{"formula": "monoclinic ordered Mg₀.₅Zn₀.₅CuO₂", "sg": "C2", "xc": "HSE06", "remark": "doubtful", "magnetic moment per atom [Bohr magnetons per atom]": 0.25}
{"formula": "FePd3Cu", "sg": "Cmcm", "xc": "HISS", "remark": "doubtful: it relaxed to a cell whose proportions differ from the given one's by over 8%", "magnetic moment per atom [Bohr magnetons per atom]": 0.79}
{"formula": "wolframite-type NiMoO4", "sg": "P2/c", "case": "-3% biaxial strain in the (001) plane", "xc": "LDA+U", "magnetic moment per atom [Bohr magnetons per atom]": 0.33}
{"formula": "monoclinic BiMn₂Na₃O₆", "sg": "C2/m", "case": "at 15 GPa", "xc": "HSE06", "magnetic moment per atom [Bohr magnetons per atom]": 0.00}
{"formula": "tetragonal Ir₂EuSb₂", "sg": "I4/mmm", "xc": "PBEsol", "magnetic moment per atom [Bohr magnetons per atom]": 1.42}
{"formula": "triclinic Ta₄WCrZr₂C₈", "sg": "P1̄", "case": "+3% biaxial strain in the (001) plane, other dimensions held", "xc": "OFR2", "magnetic moment per atom [Bohr magnetons per atom]": 0.14}
{"formula": "monoclinic C₁₆H₂₈CuN₂O₂", "sg": "C2/c", "case": "-2.25% biaxial strain in the (100) plane", "xc": "mBEEF", "magnetic moment per atom [Bohr magnetons per atom]": 0.02}
{"formula": "tetragonal Al₃Co₆MoHf₂", "sg": "P4/mmm", "case": "+3.6% biaxial strain in the (001) plane, other dimensions held", "xc": "PBEsol", "magnetic moment per atom [Bohr magnetons per atom]": 0.37}
{"formula": "orthorhombic Li₂RuO₃ (lithium ruthenate)", "sg": "Immm", "xc": "BLYP", "magnetic moment per atom [Bohr magnetons per atom]": 0.21}
{"formula": "cubic FeCaSrRaS₆", "sg": "F4̄3m", "case": "spins alternating (111) planes", "xc": "PBEsol", "magnetic moment per atom [Bohr magnetons per atom]": 0.00}
{"formula": "orthorhombic ordered Ba₀.₅Sr₀.₅RuO₃", "sg": "Imm2", "case": "+0.75% uniaxial strain along [001]", "xc": "PBEsol", "magnetic moment per atom [Bohr magnetons per atom]": 0.34}
{"formula": "orthorhombic RuPuB₄", "sg": "Cmmm", "xc": "HSE06", "remark": "not the ground state", "magnetic moment per atom [Bohr magnetons per atom]": 0.84}
{"formula": "Fe2CoMn3", "sg": "P2/m", "case": "-1% biaxial strain in the (010) plane", "xc": "optB86b-vdW", "magnetic moment per atom [Bohr magnetons per atom]": 0.00}
{"formula": "V3S2Te4", "sg": "P3m1", "case": "on the lattice of Nb3S2Te4", "xc": "r2SCAN+rVV10", "magnetic moment per atom [Bohr magnetons per atom]": 0.35}
{"formula": "trigonal ZrVCrN₃", "sg": "P3m1", "case": "+1.5% biaxial strain in the (0001) plane", "xc": "OFR2", "remark": "doubtful", "magnetic moment per atom [Bohr magnetons per atom]": 0.20}
{"formula": "tetragonal Al₂Co₂RhIrTi₂", "sg": "P4̄m2", "xc": "vdW-DF-cx", "magnetic moment per atom [Bohr magnetons per atom]": 0.21}
{"formula": "rhombohedral GaCrB₂O₆", "sg": "R3̄", "case": "+2.25% uniaxial strain along [0001]", "xc": "PBEsol+SOC", "magnetic moment per atom [Bohr magnetons per atom]": 0.30}
{"formula": "FeTi2Si2", "sg": "P4/mbm", "xc": "r2SCAN", "magnetic moment per atom [Bohr magnetons per atom]": 0.38}
{"formula": "tetragonal NpP₂", "sg": "P4/nmm", "xc": "PBEsol", "magnetic moment per atom [Bohr magnetons per atom]": 0.86}
{"formula": "orthorhombic MnGe₂SSe₂", "sg": "Imm2", "xc": "SOGGA11", "magnetic moment per atom [Bohr magnetons per atom]": 0.83}
{"formula": "rhombohedral TiIn₂KCl₆", "sg": "R3", "case": "-3% uniaxial strain along [1-100], other dimensions held", "xc": "HSE06", "magnetic moment per atom [Bohr magnetons per atom]": 0.10}
{"formula": "MnFe4Co2Pd", "sg": "I4/mmm", "xc": "r2SCAN", "magnetic moment per atom [Bohr magnetons per atom]": 2.40}
{"formula": "orthorhombic Co₃Rh₂", "sg": "Fmmm", "case": "at 10 GPa", "xc": "r2SCAN", "magnetic moment per atom [Bohr magnetons per atom]": 1.42}
{"formula": "tetragonal NiPO₄ (nickel(III) phosphate)", "sg": "I4₁/a", "case": "at 6 GPa", "xc": "HISS", "magnetic moment per atom [Bohr magnetons per atom]": 0.50}